Calculated properties

Crystal  Space group  Functional  Result
trigonal Cd2O3H2  #164  DFT (r2SCAN)  cooling rate of a hot electron by polar phonons 7.711 eV/ps; time between a hot electron's emissions of polar phonons 6.3 fs; mass of a hot electron 0.281 mₑ; difference 1/ε∞ − 1/ε0 behind the cooling 0.1525
rhombohedral SbAsSe3  #160  DFT (r2SCAN)  cooling rate of a hot electron by polar phonons 0.522 eV/ps; time between a hot electron's emissions of polar phonons 17.5 fs; mass of a hot electron 0.362 mₑ; difference 1/ε∞ − 1/ε0 behind the cooling 0.0468
orthorhombic Na2CdSe2 (sodium cadmium selenide)  #72  r²SCAN+rVV10  cooling rate of a hot electron by polar phonons 1.367 eV/ps; time between a hot electron's emissions of polar phonons 8.8 fs; mass of a hot electron 0.233 mₑ; difference 1/ε∞ − 1/ε0 behind the cooling 0.1439
trigonal GaZn2SbSe2  #156  r²SCAN+rVV10  cooling rate of a hot electron by polar phonons 0.332 eV/ps; time between a hot electron's emissions of polar phonons 55.5 fs; mass of a hot electron 0.138 mₑ; cooling rate of a hot hole by polar phonons 0.631 eV/ps; time between a hot hole's emissions of polar phonons 29.8 fs; mass of a hot hole 0.540 mₑ